Simulation summary

Task: estimate the DFT (r2SCAN) result for Zn2SnO4 (P4122) with 6.25% Ga substitution for Zn (1.5×10²¹ cm⁻³) (dopants neutral and periodically repeated, 6-fold coordinated by O, cell held at the undoped r2SCAN lattice, Wyckoff site symmetry 2) (remark: not checked against measurements; another form is close in energy, and other methods may prefer it).
Answer: lattice strain parallel to c on releasing the cell constraint 0.285 %, lattice strain perpendicular to the c axis upon cell relaxation 0.123 %, dopant lattice expansion coefficient β = (Δa/a)/N 1.15 Å^3 and calculated strain-induced band-gap shift (dopant lattice strain only) -0.025 eV